Computed values

- wurtzite aluminum nitride (P6_3mc, No. 186), N_Al, q = +3, point group Cs: RPBE at r2SCAN's lattice interatomic distance d_N–N from the defect N, averaged over 3 adjacent N atoms 1.378 Å